Computed values

compound & symmetry & case & theory & density of states within about 0.4 eV of the Fermi level [states/eV per atom] \\
\hline
Al$_2$NiRu$_2$ & I4mm & - & HSE & 0.679 \\
Al$_3$CuAg$_2$W$_2$ & P4mm & W-site Ti (Ti$_\text{W}$) (next to 4 Ag, 4 Al and 4 Cu), 1 in 8 & r²SCAN & 0.587 \\